Computed values

BEEF-vdW gives a (110)-oriented surface of HgF2 in Fm-3m (d_slab = 9.8 Å) (remark: doubtful: it includes the strain energy of another functional's geometry) an E_surf of 0.40 J m-2. revPBE0 gives As substituting for P (site 3 of 7) in Ga6AlP7 in R3m (1 in 21) a calculated widest gap in the density of states around EF of 2.966 eV and a calculated energy gap between occupied and unoccupied states of 2.966 eV. r2SCAN+D3(BJ) predicts that a free-standing 2D crystal of InGa2TeSe2 in Cm (2 layers thick) has an average nearest-neighbor distance of 2.530 angstrom, an out-of-plane distance between the outermost atoms of 13.70 angstrom and an average interlayer spacing of 8.389 angstrom. DFT-r2SCAN predicts that the Y_Ru defect in TiSi2-type RuAl2 (site fraction 1/8) has an a-axis length of 4.820 angstrom, a b of 8.185 angstrom, a c lattice constant of 8.889 angstrom, an average distance from the impurity site to the 10 nearest atoms of 2.827 angstrom and a relative change in mean atomic volume of 6.316 %. HSE06+D3 gives the As_P defect in P2S3 in Pmn21 (site fraction 1/16) a calculated widest gap in the density of states around EF of 3.322 eV and a calculated energy gap between occupied and unoccupied states of 3.322 eV. MACE-MPA-0 (machine-learned potential) predicts that Mg4Ag4BiSb3 in I4mm has a transverse elastic wave velocity in the polycrystal of 1.406 km/s and a Debye temperature from elastic constants of 166.6 K. DD-r2SCANH gives the N_O defect (site 2 of 3) in Pb3Hf2SnO9 in P3m1 (site fraction 1/18) (remark: doubtful) a calculated widest gap in the density of states around EF of 1.604 eV. PET-OMat-S (machine-learned potential) predicts that the neutral In_Al defect in In3Al2N5 in R-3m (vs. pure elements, 70 atoms/cell) has a defect formation enthalpy ΔHf of 2.93 eV. DFT-PBEsol gives the (11-20) surface of CoAs2O6 in P-31m (4.8 Å film) (remark: not the ground state) a conduction band minimum below the vacuum level of 5.97 eV. DFT-r2SCAN predicts that the (100) surface of NiAl2 in C2/m (19.2 Å film) has a calculated VBM–CBM gap of 0.00 eV. DFT-PBEsol gives the (101) surface of Zr5Fe4Rh in P4/mmm (12.4 Å film) an average nearest-neighbor distance of 2.634 angstrom, an extent of the slab's atomic coordinates along the surface normal of 11.59 angstrom and a minimum interatomic distance of 2.524 angstrom. DFT-PBEsol gives Zn2HfO4 in Pbam a softest optical mode frequency at q = 0 (negative if unstable) of 45.00 cm^-1, a mean clamped-ion dielectric constant of 4.643, an optical absorption threshold at 10 per micron of 4.141 eV, a reflectance R at λ = 589 nm of 15.09 %, a refractive index n (λ = 589 nm) of 2.270 and an extinction coefficient k at 589 nm of 0.000. DSH predicts that Mg substituting for In (site 1 of 2) in ZnIn2GeO6 in R3 (1 in 8) has a net magnetic moment of the simulation cell (spin only) of 1 μ_B. DFT-PBEsol gives RaSr2S3 in P-3m1 a Debye temperature from elastic constants of 268.1 K. DFT (LDA) predicts that Mo2SSe2Te in P3m1 has a calculated widest gap in the density of states around EF of 0.490 eV and a calculated energy gap between occupied and unoccupied states of 0.490 eV. HISS predicts that a (100)-oriented surface of Fe4Ni5 in I4/mmm (d_slab = 15.0 Å) has a work function of 3.82 eV.